Calculated properties

amorphous SiO2 with 4.1 Si-CH3 groups/nm², C atom (in a molecule with no bond to the surface; bonded to 3 H and O; one of 3 alike) of intact adsorbed Si(nPr)(OMe)3, coverage 0.69 per nm² by HSE06 ΔSCF on r2SCAN+rVV10 geometries (remark: its lab check passed, but had no case like this; one small patch, and a learned potential made the glass) => BE(C 1s) relative to E_vac of the surface prior to adsorption (single-line experimental calibration) 291.44 eV
clean Ru(0001), C atom (bonded to 2 H, N and C; one of 3 alike) of intact adsorbed NEt3, coverage 0.99 per nm² by RPBE ΔSCF on r2SCAN+rVV10 geometries (remark: its lab check passed, but had no case like this) => carbon 1s electron binding energy below the Fermi level after calibration against a single experimental peak 285.71 eV
clean (100)-oriented TiN surface, C atom (bonded to O and W, and to Ti of the surface) of intact adsorbed W(CO)6, coverage 0.86 per nm² by PBEsol ΔSCF on r2SCAN+rVV10 geometries (remark: its lab check passed, but had no case like this) => carbon 1s electron binding energy below the Fermi level after calibration against a single experimental peak 284.77 eV
(0001) face of beta-Si3N4 bearing 6.0 NH2 and 6.0 NH species per square nanometre, C atom (in C10H24MoN3; bonded to 3 H and N; one of 2 alike) of the adsorbed product of the step N-H* + Mo(NtBu)2(NMe2)2 → N-Mo(NtBu)2(NMe2)* + HNMe2, coverage 0.67 per nm² by r2SCAN ΔSCF on r2SCAN+rVV10 geometries (remark: its lab check passed, but had no case like this; the product may have lower forms) => BE(C 1s) relative to E_vac of the surface prior to adsorption (single-line experimental calibration) 289.76 eV
clean α-Al2O3(0001), C atom (bonded to H and 2 C; one of 5 alike) of intact adsorbed aniline, coverage 0.73 per nm² by HSE06 ΔSCF on r2SCAN+rVV10 geometries => BE(C 1s) relative to E_vac of the surface prior to adsorption (single-line experimental calibration) 290.80 eV
Mo(110) slab with a p(2×1) array of O adatoms in threefold-coordinated hollows (½ monolayer), C atom (bonded to H and 2 C; one of 2 alike) of intact adsorbed thiophene, coverage 0.89 per nm² by r2SCAN ΔSCF on r2SCAN+rVV10 geometries (remark: its lab check passed, but had no case like this) => carbon 1s electron binding energy below the Fermi level after calibration against a single experimental peak 284.49 eV
(-111)-oriented monoclinic HfO2 after surface hydroxylation (2.3 × 10¹⁴ terminal and 2.3 × 10¹⁴ bridging OH groups/cm²), C atom (bonded to H, O and 2 C) of intact adsorbed AlMe2(OiPr), coverage 0.76 per nm² by r2SCAN ΔSCF on r2SCAN+rVV10 geometries (remark: its lab check passed, but had no case like this) => BE(C 1s) relative to E_vac of the surface prior to adsorption (single-line experimental calibration) 291.05 eV
clean Ir(111), C atom (in CH3; bonded to 3 H, and to Ir of the surface) of the adsorbed product of the step Pt(MeCp)Me3 → Pt(MeCp)Me2* + Me*, coverage 0.98 per nm² by RPBE ΔSCF on r2SCAN+rVV10 geometries (remark: its lab check passed, but had no case like this; the product may have lower forms) => carbon 1s electron binding energy below the Fermi level after calibration against a single experimental peak 282.94 eV
bare W(110), C atom (in C3H9Si; bonded to 3 H and Si, and to W of the surface; one of 2 alike) of reacted SiMe3Cl (split into C3H9Si (on W) and Cl (on W)), coverage 0.88 per nm² by PBEsol ΔSCF on r2SCAN+rVV10 geometries (remark: its lab check passed, but had no case like this; other products may be lower) => carbon 1s electron binding energy below the Fermi level after calibration against a single experimental peak 283.96 eV
amorphous InGaZnO4 with a surface OH density of 6.9 nm⁻², C atom (bonded to 2 H, O and C) of intact adsorbed EtOH, coverage 0.86 per nm² by PBEsol ΔSCF on r2SCAN+rVV10 geometries (remark: its lab check passed, but had no case like this; one small patch, and a learned potential made the glass; the surface is metastable, as it has a lower form) => BE(C 1s) relative to E_vac of the surface prior to adsorption (single-line experimental calibration) 291.01 eV
bare (100)-oriented silicon surface with asymmetric dimers in a primitive (2×2) pattern, C atom (bonded to 3 H and C; C-C 1.51 Å) of intact adsorbed GaEt3, coverage 0.85 per nm² by PBEsol ΔSCF on r2SCAN+rVV10 geometries (remark: its lab check passed, but had no case like this; at best metastable, as a reacted form is lower) => BE(C 1s) relative to E_vac of the surface prior to adsorption (single-line experimental calibration) 289.22 eV
clean (110)-oriented NiAl surface, C atom (bonded to 2 H, and to 2 Ni and Al of the surface) of intact adsorbed CH2, coverage 1.08 per nm² by r2SCAN ΔSCF on r2SCAN+rVV10 geometries (remark: its lab check passed, but had no case like this) => carbon 1s electron binding energy below the Fermi level after calibration against a single experimental peak 283.00 eV
gaseous trimethoxy(phenyl)silane (SiPh(OMe)3), C atom (bonded to H and 2 C; C-C 1.39 Å; the lower in binding energy of 2 such; one of 2 alike), isolated molecule by PBEsol ΔSCF on r2SCAN+rVV10 geometries => C 1s XPS binding energy on the vacuum scale with single-line experimental calibration 290.22 eV, ΔEB(C 1s) relative to C bound to 4 H in CH4(g) -0.62 eV
gaseous tricarbonyl(2,3-dimethylbutadiene)ruthenium (Ru(dmbd)(CO)3), C atom (bonded to 3 C and Ru; one of 2 alike), isolated molecule by r2SCAN ΔSCF on r2SCAN+rVV10 geometries (remark: its lab check passed, but lacked some of these elements) => C 1s XPS binding energy on the vacuum scale with single-line experimental calibration 291.02 eV, ΔEB(C 1s) relative to C bound to 4 H in CH4(g) 0.18 eV, initial-state contribution to the C 1s core-level shift relative to C bonded to 4 H in gas-phase CH4 2.00 eV, C 1s final-state shift (screening part only) vs. C bonded to 4 H in CH4(g) -1.82 eV
pristine (010) facet of Pnma NiSi (smallest lattice constant b), C atom (in C8H13Pt; bonded to 3 H and Pt; C-Pt 2.07 Å) of reacted Pt(MeCp)Me3 (split into C8H13Pt (on Si) and CH3 (on Si)), coverage 0.89 per nm² by r2SCAN ΔSCF on r2SCAN+rVV10 geometries (remark: its lab check passed, but had no case like this; the thin slab distorts; the surface is metastable, as it has a lower form; other products may be lower) => carbon 1s electron binding energy below the Fermi level after calibration against a single experimental peak 283.96 eV
gaseous fluorodimethylaluminium (AlMe2F), C atom (bonded to 3 H and Al; one of 2 alike), isolated molecule by r2SCAN ΔSCF on r2SCAN+rVV10 geometries (remark: its lab check passed, but lacked some of these elements) => C 1s XPS binding energy on the vacuum scale with single-line experimental calibration 289.94 eV, ΔEB(C 1s) relative to C bound to 4 H in CH4(g) -0.90 eV, initial-state contribution to the C 1s core-level shift relative to C bonded to 4 H in gas-phase CH4 -0.12 eV, C 1s final-state shift (screening part only) vs. C bonded to 4 H in CH4(g) -0.78 eV
clean (10-10)-oriented AlN surface, C atom (in CH3AlCl; bonded to 3 H and Al) of reacted AlMe2Cl (split into CH3AlCl (on Al and N) and CH3 (on Al)), coverage 1.08 per nm² by HSE06 ΔSCF on r2SCAN+rVV10 geometries (remark: its lab check passed, but had no case like this; other products may be lower) => BE(C 1s) relative to E_vac of the surface prior to adsorption (single-line experimental calibration) 288.38 eV